With DFT (r2SCAN), we obtain for an O atom (bonded to 2 In and 1 Ga at 1.81 to 2.14 Å) in amorphous In-Ga-Zn-O (In:Ga:Zn = 3:1:2) (defect-free, melt-quenched sample 1) (remark: such values missed their lab check; a learned potential made the glass) a ¹⁷O NMR quadrupolar coupling parameter C_Q of 4.83 MHz and a ηQ of 0.77.
Calculations on an O atom (bonded to 1 In and 3 Ga; to 3 Ga without the defect; 2.66 Å from the defect) at interstitial H (charge -1; as H on metal; nearest metals Ga at 1.5 Å, Zn at 2.7 Å, Ga at 2.8 Å, Ga at 3.0 Å and In at 3.0 Å) in amorphous InGaZnO4 of low density (5.24 g/cm³) with HSE06 on r2SCAN geometries (remark: such values missed their lab check; a learned potential made the glass; usually not the lowest form at this charge) yield a ¹⁷O NMR quadrupolar coupling parameter C_Q of 2.86 MHz.